{"compound": "reactant complex of the gas-phase reaction Al(CH3CH(CH3)O)(CH3)2 + SiH(OSiH3)3 → Al(Si(OSiH3)3)(CH3CH(CH3)O)(CH3) + CH4", "system": "singlet; second reactant: a molecular model of a hydride; surface modeled: silica", "method": "ωB97M-V//ωB97X-D3(BJ)", "remark": "not checked against measurements", "enthalpy relative to the separated reactants at 298 K [kJ mol⁻¹]": -96.0}
{"compound": "gas-phase IrF6···TiCl4 adduct formed prior to ligand exchange to IrClF5 and TiCl3F", "system": "quartet state", "method": "PBE0-D3(BJ)//ωB97X-D3(BJ)", "remark": "not checked against measurements; strong spin-orbit coupling is left out", "enthalpy relative to the separated reactants at 298 K [kJ mol⁻¹]": -10.5}
{"compound": "an intermediate of the gas-phase ligand exchange Ni(CH2CHCH2)Cp + Al(CH3)2Cl → NiCpCl + Al(CH2CHCH2)(CH3)2", "system": "singlet, with both the old and the new bonds", "method": "PW6B95-D3(BJ)//ωB97X-D3(BJ)", "remark": "not checked against measurements; spin-contaminated", "enthalpy relative to the separated reactants at 298 K [kJ mol⁻¹]": -36.6}
{"compound": "gas-phase InF3···Si2H6 adduct formed prior to ligand exchange to InHF2 and SiH3SiH2F", "system": "calculated as a singlet", "method": "PW6B95-D3(BJ)//ωB97X-D3(BJ)", "remark": "not checked against measurements", "enthalpy relative to the separated reactants at 298 K [kJ mol⁻¹]": -40.9}
{"compound": "the reactant complex of the gas-phase oxidative addition IrCp(CO) + SiH2Cl2 → Ir(SiH2Cl)CpCl(CO)", "system": "triplet", "method": "r2SCAN-D4//ωB97X-D3(BJ)", "remark": "not checked against measurements; strong spin-orbit coupling is left out", "enthalpy relative to the separated reactants at 298 K [kJ mol⁻¹]": -26.5}
{"compound": "reactant complex of the gas-phase reaction HfCp2Cl2 + Si(OH)3(Si(OH)3) → Hf(Si(OH)3)Cp2Cl + SiCl(OH)3", "system": "singlet; second reactant: a molecular model of an oxygen vacancy, which is an Si-Si bond; surface modeled: silica", "method": "PW6B95-D3(BJ)//ωB97X-D3(BJ)", "remark": "not checked against measurements", "enthalpy relative to the separated reactants at 298 K [kJ mol⁻¹]": -47.6}
{"compound": "product complex of the gas-phase reaction Hf(N(CH3)2)3Cp + Si(OH)(NH2)3 → Hf(OSi(NH2)3)(N(CH3)2)2Cp + HN(CH3)2", "system": "singlet; second reactant: a molecular model of a silanol on nitride; surface modeled: silicon nitride", "method": "PW6B95-D3(BJ)//ωB97X-D3(BJ)", "remark": "not checked against measurements", "enthalpy relative to the separated reactants at 298 K [kJ mol⁻¹]": -144.5}
{"compound": "intermediate in the gas-phase ligand-exchange reaction MoBr4 + BH3 → MoHBr3 + BH2Br", "system": "triplet state, old and new bonds both present", "method": "r2SCAN-D4//ωB97X-D3(BJ) (ωB97X-V for some structures)", "remark": "not checked against measurements", "enthalpy relative to the separated reactants at 298 K [kJ mol⁻¹]": -76.9}